Computed values

NbSmBa2O6 (space group Fm-3m) by r²SCAN (remark: 4f levels left out) -> calculated direct gap E_g^dir 3.51 eV
K5Rb3O4 (space group P-43m) by r²SCAN -> calculated electronic band gap 2.01 eV
InPb2SbO6 (space group R3) by HSE -> calculated direct gap E_g^dir 3.90 eV
Ba2Pb2BiO8 (space group C2/m) by r²SCAN -> minimum plasma energy ħω_p over all directions 0.68 eV, largest principal plasma frequency 1.92 eV, √⟨v_F²⟩ 2.11 10⁵ m/s, resistivity–mean free path product 65.3 10⁻¹⁶ Ω m², best-axis ρλ product 32.9 10⁻¹⁶ Ω m², product of bulk resistivity and mean free path along the least favourable axis 239.2 10⁻¹⁶ Ω m²
NbSeI (space group R3m) by r2SCAN+rVV10 -> crystallographic density D_x 6.23 g/cm^3, formation energy with respect to competing phases -32 meV/atom, cohesive energy per atom 4.56 eV atom⁻¹
Al2BaGe2 (space group P-3m1) by the RPA on formation and cohesion (on PBEsol's orbitals) -> formation energy from exact exchange plus RPA correlation (EXX+RPA) -0.47 eV atom⁻¹, RPA atomization energy per atom 3.57 eV atom⁻¹
KBe2F5 (space group C2) by HSE -> calculated electronic band gap 9.93 eV
NaCsO2 (space group P63/mmc) by r²SCAN -> crystallographic density D_x 4.20 g/cm^3, cohesive energy per atom 2.99 eV atom⁻¹
HfPaN2 (space group R-3m) by r²SCAN -> formation energy per atom -1.85 eV atom⁻¹
TiKTe2 (space group R3m) by r2SCAN+rVV10 (remark: the magnetic order is undecided) -> total magnetic moment per atom 0.00 μB per atom
Zn2Rh4CsP2 (space group P4/mmm) by r2SCAN, from the elastic constants -> longitudinal elastic wave velocity of the polycrystalline aggregate 4.24 km s⁻¹, transverse elastic wave velocity v_t of the polycrystalline material 2.47 km s⁻¹, Debye temperature θ_D calculated from elastic constants 298 K
Tl2PdCl4 (space group P4/mmm) by r2SCAN+rVV10 -> crystallographic density D_x 5.26 g/cm^3, formation energy with respect to competing phases 11 meV/atom, cohesive energy per atom 3.07 eV atom⁻¹
Ni4CoCe (space group Cmmm) by r²SCAN -> site magnetic moment (max.) 1.70 μB, spontaneous magnetization 0.32 T, magnitude of the spin polarization at the Fermi level 51 %
Fe5Hf (space group F-43m), transition: Curie by PBE linear response, Monte Carlo -> Curie temperature from linear response 1164 K
CuLuSrSe3 (space group Cmcm) by DD-r2SCANH with spin-orbit coupling -> E_g^dir − E_g (DD-r2SCANH) 0.26 eV
WAgF8 (space group Pm) by r2SCAN+U -> calculated electronic band gap 0.48 eV